Simulation summary

Q: What does transition-state theory on HSE06-D3(BJ)//r2SCAN+rVV10 give for the etch step (*O)3Si(OCH3) + HF(g) → (*O)2SiF(OCH3) + *OH (HF breaking the Si-O back bond) on low-cristobalite SiO2(101) with 4.9 OCH3 per square nanometre (1.63 nm² surface cell) (remark: r2SCAN+rVV10 missed its lab check on barriers)?
A: The log10 of the rate of crossing the barrier in s⁻¹ (from the gas at 1 Torr, per free site, 25 °C) is -14.7, the log10 of the rate of crossing the barrier in s⁻¹ (from the gas at 1 Torr, per free site, 250 °C) is -7.4, the log10 of the rate of crossing the barrier in s⁻¹ (from the gas at 1 Torr, per free site, 600 °C) is -3.5, the log10 of the rate constant of crossing the barrier in s⁻¹ (from the adsorbed state, 25 °C) is -11.7, the log10 of the rate constant of crossing the barrier in s⁻¹ (from the adsorbed state, 250 °C) is -1.6 and the log10 of the rate constant of crossing the barrier in s⁻¹ (from the adsorbed state, 600 °C) is 3.8.

Q: What does transition-state theory on RPBE//r2SCAN+rVV10 give for the etch step (*Si)2SiBr2 + HF(g) → (*Si)SiBr2F + *SiH (HF breaking the Si-Si back bond; once the site has reacted with 1 Br2) on Br-terminated Si(100)-(2×1) (one Br per dimer atom) (1.18 nm² surface cell) (remark: r2SCAN+rVV10 missed its lab check on barriers; includes the strain of a crowded layer; one ligand starts as a bridge to another atom)?
A: The log10 of the rate of crossing the barrier in s⁻¹ (from the gas at 1 Torr, per free site, 25 °C) is -30.8, the log10 of the rate of crossing the barrier in s⁻¹ (from the gas at 1 Torr, per free site, 250 °C) is -16.6 and the log10 of the rate of crossing the barrier in s⁻¹ (from the gas at 1 Torr, per free site, 600 °C) is -8.9.

Task: estimate the transition-state theory on r2SCAN+rVV10 result for the etch step (*Ge)2(*GeH)GeCl + H2O(g) → (*Ge)2GeCl(OH) + *GeH2 (H2O breaking the Ge-Ge dimer bond) on H-terminated Ge(100)-(2×1) (one H per dimer atom) (1.28 nm² surface cell) (remark: this method missed its lab check on barriers).
Answer: log10 of the rate of crossing the barrier in s⁻¹ (from the gas at 1 Torr, per free site, 25 °C) -13.8, log10 of the rate of crossing the barrier in s⁻¹ (from the gas at 1 Torr, per free site, 250 °C) -6.8, log10 of the rate of crossing the barrier in s⁻¹ (from the gas at 1 Torr, per free site, 600 °C) -2.9, log10 of the rate constant of crossing the barrier in s⁻¹ (from the adsorbed state, 25 °C) -9.2, log10 of the rate constant of crossing the barrier in s⁻¹ (from the adsorbed state, 250 °C) -0.3 and log10 of the rate constant of crossing the barrier in s⁻¹ (from the adsorbed state, 600 °C) 4.4

Q: What does transition-state theory on HSE06-D3(BJ)//r2SCAN+rVV10 give for the reaction H2O(g) → OH* + H* (dissociative adsorption; OH goes to the Ga atom and H to the As atom) at two bonded surface atoms (bare Ga and bare As) on unpassivated clean GaAs(110) surface (1.35 nm² surface cell) (remark: r2SCAN+rVV10 missed its lab check on barriers)?
A: The log10 of the rate of crossing the barrier in s⁻¹ (from the gas at 1 Torr, per free site, 400 °C) is -2.2, the log10 of the rate of crossing the barrier in s⁻¹ (from the gas at 1 Torr, per free site, 550 °C) is -1.3, the log10 of the rate of crossing the barrier in s⁻¹ (from the gas at 1 Torr, per free site, 700 °C) is -0.6, the log10 of the rate constant of crossing the barrier in s⁻¹ (from the adsorbed state, 400 °C) is 2.0, the log10 of the rate constant of crossing the barrier in s⁻¹ (from the adsorbed state, 550 °C) is 4.0 and the log10 of the rate constant of crossing the barrier in s⁻¹ (from the adsorbed state, 700 °C) is 5.4.